compound & symmetry & case & experiment & method & remark & result \\
\hline
tetragonal CaPbCl$_4$ & P4/mmm, No. 123 & - & - & DFT-PBEsol & - & total (electronic + ionic) dielectric constant 16.7 \\
rhombohedral Ga$_6$BAs$_7$ & R3m, No. 160 & - & - & DFT-r2SCAN & - & lowest optical phonon frequency at Γ (imaginary shown as negative) 38.31 1/cm \\
orthorhombic Zr$_2$CdN & Cmcm, No. 63 & - & - & HISS & - & mean atomic volume 16.9 A^3/atom \\
PdFeOTe & P4/nmm & -1.5% uniaxial strain along [110] & - & DFT-r2SCAN & doubtful: it relaxed to a cell whose proportions differ from the given one's by over 8% & calculated electronic band gap 0.00 eV \\
chalcopyrite zinc germanium arsenide & - & under uniaxial strain of -3% in the [100] direction & unstrained ZnGeAs2 (I-42d): band gap 1.15 eV & evGW0@r²SCAN & - & calculated electronic band gap 1.12 eV \\
orthorhombic BaCu$_2$HfS$_4$ & I222, No. 23 & - & - & DFT-PBEsol & - & mean atomic volume 22.7 A^3/atom \\
trigonal PtAl & P3m1, No. 156 & - & - & rSCAN & - & mean atomic volume 15.2 A^3/atom \\
tetragonal Cs$_2$MgSiS$_4$ & I$\bar{4}$2m, No. 121 & - & - & HSE06+BSE & - & refractive index at λ = 589 nm from the Bethe–Salpeter equation 2.201 \\
orthorhombic RhNiMgIn & Pmmm, No. 47 & - & - & r²SCAN+rVV10 & - & density of states N(E) averaged over approximately E$_F$ ± 0.4 eV 0.345 states/eV per atom \\
orthorhombic Al$_2$NP & Pmc2$_1$, No. 26 & - & - & DFT-PBEsol & - & compression modulus 128 GPa \\
monoclinic TiPt$_2$S$_3$Se$_3$ & Cm, No. 8 & (001) biaxial strain, ε = -2.25% & - & RS-DDH & - & calculated smallest valence-to-conduction band gap at the same k-point 0.810 eV \\
cubic ScTiCo$_4$ & F$\bar{4}$3m, No. 216 & keeping the ScHfCo$_4$ lattice & - & DFT-PBEsol & doubtful: two programs disagree under PBEsol & polarization-averaged intraband plasma energy 2.779 eV; product of resistivity and electron mean free path, averaged over directions 13.42 10⁻¹⁶ Ω m² \\
hexagonal BaCuGe & P6$_3$/mmc, No. 194 & - & - & DFT (LDA) & - & calculated electronic band gap 0.00 eV \\
monoclinic Sr$_2$La$_2$Ag$_2$Se$_5$S & C2/m, No. 12 & - & - & PBEsol+D3(BJ) & doubtful: it includes the strain energy of another functional's geometry & energy relative to the composition-weighted average of SrLaAgSe$_3$ and SrLaAgS$_3$ in their C2/m forms 6.689 meV per atom \\
monoclinic magnesium metastannate (MgSnO$_3$) & C2/m, No. 12 & - & - & DFT-r2SCAN & - & formation energy per atom -2.28 eV per atom \\
Cd4Zn2Se3STe2 & C2 & - & - & DFT-r2SCAN & - & formation energy per atom -0.70 eV per atom \\